gaseous AgCl(N2), name: chloro(dinitrogen)silver | ωB97X-D3(BJ) | Ag-Cl distance 2.268 Å | Ag-N distance (center to ligand) 2.146 Å | Cl-Ag-N angle 179 degrees
gaseous AgCl(PH3)⁺, doublet, cation of: chloro(phosphine)silver | ωB97X-D3(BJ) | Ag-Cl distance 2.413 Å | Ag-P distance 2.385 Å | Cl-Ag-P angle 180 degrees